According to ωB97M-V//ωB97X-D3(BJ), the gas-phase dissociative ionization e⁻ + LaCl2(OSiMe3) → LaCl2⁺ + OSiMe3 + 2 e⁻ (remark: not checked against measurements) has a thermochemical threshold at 0 K of 11.67 eV.
At the DFT-r2SCAN level, Pd hopping between interstitial positions in tantalum diboride (TaB$_{2}$) (P6/mmm) (remark: not checked against measurements; the ideal crystal is unstable in this method) shows a barrier to migration parallel to the (001) plane of 4.31 eV, an upper bound on the 3D migration barrier of 4.35 eV, a highest saddle-point energy along the Pd diffusion path relative to bulk Pd of 10.95 eV, an E$_{int}$ − E$_{min}$, with E$_{int}$ for the true interstitial and E$_{min}$ for the lowest-energy form, on a host site of 4.16 eV and a migration barrier for purely interstitial diffusion, without occupying a host lattice site of 0.15 eV.
At the rev-vdW-DF2 with HSE06 band edges level, a Ta atom occupying an In lattice site (Ta$_\text{In}$) in InAlP$_{2}$ (P-4m2) (with the pure elements as reservoirs) (remark: not checked against measurements) shows a midgap formation energy of 1.67 eV and a preferred defect charge q with the electron chemical potential at mid-gap of 1 e.
According to DFT-PBEsol, the band of the antisymmetric Hf-O stretch of O bonded to three Hf (mixed with the bend of OH bonded to three Hf; antisymmetric Hf-O stretch of OH bonded to two Hf; the 2nd highest in wavenumber of 3 such; one mode per cell) at the reacting site after the step O-H* + HfCl4 → O-HfCl3* + HCl on hydroxylated m-HfO$_{2}$(001) (7.6 μ-OH per nm²) (1.1 nm² cell) (remark: not checked against measurements; the product may have lower forms; less sure, as it couples to atoms that were held; rough, from few k-points) has an I$_{IR}$ per cell (in-plane, x + y) of 140 km/mol.
According to rev-vdW-DF2, CN* on N-precovered Ir(111), 5.8 N nm⁻² (1.03 nm² cell) has a net charge of the adsorbed species by Bader analysis of -0.40 e, an adsorption-induced work function change of 0.88 eV and a highest-frequency harmonic mode of the adsorbate of 2103 cm^-1.
At the r²SCAN+rVV10//rev-vdW-DF2 level, Al(CH$_{3}$)$_{3}$* dissociation into Al(CH$_{3}$)$_{2}$* and CH$_{3}$* on Mo(321) with 3.0 preadsorbed (CH$_{3}$)$_{3}$CN per nm² (1.67 nm² cell) (remark: the same calculation in rev-vdW-DF2 missed its lab check on clean surfaces' barriers; the layer has a lower arrangement that the search missed; the layer rearranges into a higher form than its reference, and a lower one may exist; the search may have missed a lower arrangement of the layer) shows a transition-state energy relative to the gas-phase reactant of -1.29 eV.
At the r²SCAN ΔSCF on r²SCAN+rVV10 geometries level, a C atom (in a molecule with no bond to the surface; bonded to 2 H, N and C; one of 2 alike) of intact adsorbed tetramethylethylenediamine on silanol-terminated SiO$_{2}$ (α-cristobalite, (101) face) with 4.9 single ≡Si–OH sites per nm² (coverage 0.61 per nm²) (remark: not checked against measurements) shows a core-level C 1s binding-energy shift (relative to C bonded to 2 H, N and C in gaseous tmeda) of 1.02 eV, an initial-state part of the C 1s shift (relative to C bonded to 2 H, N and C in gaseous tmeda) of 1.61 eV and a final-state (screening) part of the C 1s shift (relative to C bonded to 2 H, N and C in gaseous tmeda) of -0.59 eV.
At the r²SCAN+rVV10 with HSE06 band edges level, Ir on Ga's site in zinc-blende GaSb (F-43m) (in the growth that favours it most, with chemical potentials relative to the elements of -1.02 eV for Ir and -0.24 eV for Ga) (remark: an unsure finite-size correction; not checked against measurements) shows a formation energy (charge +1, Fermi level at VBM) of 2.39 eV, a formation energy (charge 0, Fermi level at VBM) of 2.59 eV, a formation energy (charge -1, Fermi level at VBM) of 3.20 eV, a formation energy (charge -2, Fermi level at VBM) of 4.16 eV, a formation energy (charge -3, Fermi level at VBM) of 5.61 eV and a midgap formation energy of 2.59 eV.
According to DFT-HSE06, a pair made of a Ge atom occupying an Al lattice site and a Ga atom occupying an Al lattice site (Ge$_\text{Al}$–Ga$_\text{Al}$) in α-aluminum oxide (charge 0, spin 1/2, about C3 symmetry, nucleus: Al with 6 O at 1.84 to 1.99 Å, 3.47 Å from the atom with the most spin, mean of 3 alike) (remark: this charge is never the stable one) has an e²qQ/h of ²⁷Al of -3.31 MHz, an EFG asymmetry parameter η of 0.69, a net unpaired spin inside the atomic Voronoi polyhedron of 0.002 electrons, a local p-channel spin population (PAW-sphere projection) of 0.001 electrons and a d-orbital spin population in the atom's PAW sphere of 0.001 electrons.
At the r²SCAN+rVV10 level, the reaction H2O(g) → OH* + H* (dissociative adsorption) at facing atoms of two dimer rows (bare Si and bare Si) on clean Si(001)-2×1 (2.36 nm² cell) (remark: this method missed its lab check on barriers; a state with two lone dangling bonds may have a lower, spin-polarized form) shows a barrier height ΔE‡ referenced to the adsorbed reactant state of 0.81 eV, a transition state energy E$_{TS}$ referenced to the non-interacting reactants of -0.14 eV and a reverse activation energy of 2.42 eV.
According to rev-vdW-DF2, 3-layer GaS with AbbA CaaC AbbA stacking (sites lettered from the bottom, anions in capitals) (remark: not checked against measurements; this method probably binds layers somewhat too strongly) has a binding energy per interface between layers of 15.86 meV/Å².
According to HSE06 on r²SCAN+rVV10 geometries, wurtzite AlN with 8.33% Zn and 8.33% Hf on the cation sublattice ((0001) film at 0% biaxial strain, one quasi-random Al40Zn4Hf4N48 cell, lowest unconstrained path found for polarization reversal in 48 formula units) (remark: not checked against measurements) has an energy barrier for polarization reversal of 80.1 meV per formula unit.
At the DFT-r2SCAN level, a Ga atom (bonded to 4 O; 2.07 Å from the defect) at an O vacancy (charge +2; the missing O was bonded to 2 Ga and 1 Zn; nearest metals Ga at 2.0 Å, Ga at 2.1 Å, Zn at 2.5 Å, Ga at 3.3 Å and Ga at 3.4 Å) in amorphous gallium-zinc oxide (1:1 Ga:Zn) (remark: not checked against measurements; a learned potential made the glass; without the cell's charged background, about 0.2 eV higher per unit of positive charge; with the core hole its sign may differ) shows an initial-state Ga 1s core-level binding energy shift relative to the Ga average in the defect-free film of 0.29 eV and an initial-state ΔBE(Ga 1s) vs. the same atom without the defect of 0.22 eV.
At the RPBE ΔSCF on r²SCAN+rVV10 geometries level, a surface Ti atom (bonded to 3 N, and to 3 O of the adsorbate; 0.1 Å above the adsorbate-free surface's top heavy atom) beside reacted RuO4 (split into Ru (on Ti) and 4 × O (on Ti)) on bare TiN(111), ending in Ti (coverage 1.08 per nm²) (remark: its lab check passed, but had no case like this; other products may be lower) shows a Ti 2p3/2 relative binding energy (substrate line set to zero) of 0.54 eV.
According to rev-vdW-DF2, Mo-site Fe paired with a neighbouring Se vacancy in free-standing ML 2H-MoSe$_{2}$ (remark: its spin or shape changed in this method; such values missed their lab check) has a trap level E$_{t}$ − E$_{v}$ (−/2−) of 2.43 eV, a trap depth E$_{c}$ − E$_{t}$ (−/2−) of -0.94 eV and a charge-state transition energy E(-1/-2) on the absolute vacuum scale of -3.10 eV.
At the rev-vdW-DF2 level, the reaction W((CH3)3CN)2(N(CH3)2)2(g) + 2 AlH3(N(CH3)3)(g) → W(s) + 2 AlH3(g) + 6 CH3NCH2(g) + 3 C2H6(g) (remark: this method missed its lab check, putting depositions too far uphill) shows a ΔE$_{rxn}$ (electronic) of 8.23 eV, a reaction free energy at 200 °C with each gas at 1 bar of 1.27 eV, a reaction free energy at 300 °C with each gas at 1 bar of -0.01 eV and a reaction free energy at 400 °C with each gas at 1 bar of -1.28 eV.
At the optB88-vdW//rev-vdW-DF2 level, the elementary step HCHO* → HCO* + H* on EtCp-covered Rh(111) (1.9 EtCp nm⁻²) (1.57 nm² cell) (remark: the same calculation in rev-vdW-DF2 missed its lab check on clean surfaces' barriers) shows a forward activation barrier from the adsorbed reactant of 0.19 eV and an E$_{a}$,rev (from separately adsorbed products) of 0.74 eV.
At the optB86b-vdW on r²SCAN geometries level, a Ge atom occupying a N lattice site (Ge$_\text{N}$) in Nb$_{4}$N$_{3}$ (I4/mmm) (the lowest of the inequivalent sites, rich limits set by the pure elements or spontaneous vacancies, ignoring other compounds) (remark: not checked against measurements) shows a solution energy of Ge under Nb-rich conditions, relative to bulk Ge of 3.28 eV and a solution energy of Ge under N-rich conditions, relative to bulk Ge of 5.96 eV.
According to DFT-HSE06, YMg$_{2}$Cu$_{9}$ (P6$_{3}$/mmc) (r2SCAN structure) has a ballistic conductance per unit area across the (0001) plane of 0.680 ×10¹⁵ S/m², a ballistic conductance per unit area across the (10-10) plane of 0.444 ×10¹⁵ S/m², a ballistic conductance per unit area across the (11-20) plane of 0.458 ×10¹⁵ S/m² and a ballistic conductance per unit area across the (10-11) plane of 0.475 ×10¹⁵ S/m².
According to PBEsol on r²SCAN geometries, an Ni atom dissolved interstitially in amorphous WO$_{3}$ (charge +2, Fermi level at mid-gap, mean over cells' lowest sites) (remark: not checked against measurements; a learned potential made the glass; the glass settled further in some cells) has a solution energy with respect to elemental bulk Ni of -1.23 eV and a solution energy relative to an isolated Ni atom of -6.69 eV.
According to DFT-r2SCAN, a Fe atom occupying an Y lattice site (Fe$_\text{Y}$) in cubic yttria (on the Y site with 6 O neighbours at a mean 2.28 Å, net spin 4 μB at charge +1 and 5 μB at charge 0) (remark: the host also self-traps holes; such energies were too low in their lab check) has a vertical excitation energy from the VBM to the defect level, initial charge state +1 of 2.13 eV.
According to harmonic transition-state theory on r²SCAN+rVV10//rev-vdW-DF2, CHC* → C2* + H* on Ru(0001) precovered with 11.8 F/nm² (1.02 nm² cell) (remark: the same calculation in rev-vdW-DF2 missed its lab check on clean surfaces' barriers; the layer rearranges into a higher form than its reference, and a lower one may exist) has a common logarithm of the rate constant of the back reaction in s⁻¹ per site, at 300 °C and unit coverages of 9.0.
At the PBEsol (partly with r²SCAN force constants) + T-matrix and Boltzmann transport level, a K atom occupying a Si lattice site (K$_\text{Si}$) in β-silicon nitride (P6$_{3}$/m) (charge -3, K relaxed off the site, like an interstitial beside a vacancy, no free-carrier scattering, 1e20 defects/cm³, averaged over directions) (remark: the same calculation in r2SCAN missed its lab check on dopants that give free carriers; the defect's scattering is probably a little low; this method makes the pure crystal's conductivity far too high; rough, as a distortion around the defect is nearly unstable) shows an additional thermal resistivity at 300 K of 9.7 m K/kW.
According to G0W0@ωB97X-D3(BJ)//ωB97X-D3(BJ), gaseous SnF2 (name: tin difluoride) (remark: not checked against measurements) has a vertical ionization energy from occupied level 2 (counted from the HOMO, degenerate levels as one) of 13.8 eV, a vertical ionization energy from occupied level 3 (counted from the HOMO, degenerate levels as one) of 14.4 eV, a vertical ionization energy from occupied level 4 (counted from the HOMO, degenerate levels as one) of 14.9 eV, a vertical ionization energy from occupied level 5 (counted from the HOMO, degenerate levels as one) of 17.2 eV and a vertical ionization energy from occupied level 6 (counted from the HOMO, degenerate levels as one) of 35.0 eV.